Relaxed structures from a DFT study of these cases:
- tetraisopropoxohafnium adsorbed on bare Co(0001)
- the reaction Hf(OiPr)4 → Hf(OiPr)3* + OiPr* (Hf(OiPr)4 = tetraisopropoxohafnium) on bare Co(0001)
- the reaction Hf(OiPr)4 → C12H27HfO4* + H* (by C-H scission; Hf(OiPr)4 = tetraisopropoxohafnium) on bare Co(0001)

They can include metastable forms and reference structures, such as a clean host or a free molecule. Learned potentials proposed many of the starting structures, and made any amorphous part.

A slab (C12Co112H28HfO4, net moment 200.4 μB), relaxed in r2SCAN+rVV10 with the first 56 atoms held:
157
Lattice="13.0347 0 0 -6.5174 11.2884 0 0 0 27.5" pbc="T T F"
Co 3.724 0.538 6
Co 10.242 0.538 6
Co -0.466 1.344 6
Co 6.052 1.344 6
Co 1.862 2.15 6
Co 8.38 2.15 6
Co 4.19 2.956 6
Co 10.707 2.956 6
Co 0 3.763 6
Co 6.517 3.763 6
Co 2.328 4.569 6
Co 8.845 4.569 6
Co -1.862 5.375 6
Co 4.655 5.375 6
Co 0.466 6.182 6
Co 6.983 6.182 6
Co -3.724 6.988 6
Co 2.793 6.988 6
Co -1.397 7.794 6
Co 5.121 7.794 6
Co 0.931 8.601 6
Co 7.448 8.601 6
Co -3.259 9.407 6
Co 3.259 9.407 6
Co -0.931 10.213 6
Co 5.586 10.213 6
Co -5.121 11.02 6
Co 1.397 11.02 6
Co 5.121 0.269 8.001
Co 11.638 0.269 8.001
Co 0.931 1.075 8.001
Co 7.448 1.075 8.001
Co 3.259 1.881 8.001
Co 9.776 1.881 8.001
Co -0.931 2.688 8.001
Co 5.586 2.688 8.001
Co 1.397 3.494 8.001
Co 7.914 3.494 8.001
Co 3.724 4.3 8.001
Co 10.242 4.3 8.001
Co -0.466 5.107 8.001
Co 6.052 5.107 8.001
Co 1.862 5.913 8.001
Co 8.38 5.913 8.001
Co -2.328 6.719 8.001
Co 4.19 6.719 8.001
Co 0 7.526 8.001
Co 6.517 7.526 8.001
Co -4.19 8.332 8.001
Co 2.328 8.332 8.001
Co -1.862 9.138 8.001
Co 4.655 9.138 8.001
Co 0.466 9.945 8.001
Co 6.983 9.945 8.001
Co -3.724 10.751 8.001
Co 2.793 10.751 8.001
Co 8.372 2.147 10.049
Co 8.847 4.565 10.049
Co 5.113 7.798 10.029
Co 7.462 8.613 10.037
Co 3.721 0.532 10.058
Co 10.25 0.539 10.073
Co -0.469 1.342 10.1
Co 6.048 1.341 10.059
Co 1.849 2.144 10.073
Co 10.711 2.95 10.07
Co 4.183 2.95 10.052
Co -0.006 3.754 10.07
Co 6.505 3.775 10.093
Co 2.326 4.57 10.05
Co -1.864 5.377 10.057
Co 4.672 5.37 10.081
Co 0.466 6.18 10.058
Co 6.964 6.155 10.074
Co -3.732 6.986 10.065
Co 2.789 6.989 10.056
Co -1.398 7.791 10.062
Co 0.933 8.601 10.065
Co -3.261 9.401 10.065
Co 3.258 9.407 10.065
Co -0.934 10.209 10.063
Co 5.585 10.221 10.082
Co -5.13 11.028 10.076
Co 1.395 11.018 10.061
Co 6.52 7.553 11.933
Co 5.117 0.254 11.99
Co 7.442 1.062 11.988
Co 3.259 1.875 11.978
Co 9.735 1.887 11.974
Co 5.578 2.658 11.976
Co 1.415 3.523 11.974
Co 7.926 3.496 11.966
Co 3.715 4.297 11.968
Co 10.234 4.311 11.975
Co -0.468 5.116 11.977
Co 1.861 5.925 11.984
Co 8.371 5.925 11.983
Co -2.33 6.721 11.986
Co 4.185 6.724 11.953
Co -0.001 7.529 11.986
Co -4.199 8.323 12.01
Co 2.327 8.339 11.995
Co -1.864 9.131 11.989
Co 4.67 9.12 11.996
Co 0.46 9.943 11.991
Co 6.997 9.902 11.99
Co -3.719 10.744 11.98
Co 2.789 10.746 11.983
Co 11.596 0.222 12.07
Co 0.984 1.066 12.068
Co -0.957 2.744 12.06
Co 6.049 5.084 12.16
O -0.474 1.355 13.38
H 5.711 2.984 14.257
O 5.999 5.008 14.26
H 2.919 8.456 14.276
Hf 6.212 6.976 14.398
H -2.891 6.608 14.635
C -0.508 1.372 14.824
H -0.374 3.526 14.924
H -3.437 9.086 14.912
H 6.227 10.515 14.927
H 1.23 0.131 15.046
H 1.187 2.684 14.991
C 5.847 3.791 15.001
H 11.463 1.364 15.096
H 7.969 3.468 15.098
H 2.427 6.2 15.114
O 4.603 7.704 15.14
H 3.727 4.066 15.216
C 0.176 0.126 15.341
C 0.143 2.647 15.319
C 3.278 8.167 15.287
O 7.708 7.321 15.531
C -3.096 6.447 15.699
H 3.891 10.183 15.72
C 7.115 3.516 15.779
C 4.597 3.874 15.849
H 9.543 5.437 15.817
C 2.391 7.051 15.798
H 1.354 7.39 15.862
C -3.584 8.9 15.981
H -2.153 6.522 16.244
C -4.089 7.485 16.193
C 3.257 9.408 16.156
H 2.241 9.8 16.231
H 7.04 2.562 16.305
H 0.113 0.078 16.43
H 0.118 2.686 16.41
H 4.437 2.935 16.383
H -4.303 9.626 16.363
H 7.294 4.309 16.51
H -2.63 9.05 16.49
H 4.681 4.684 16.58
H 2.719 6.723 16.788
H 3.624 9.177 17.16
H 8.761 7.325 17.265
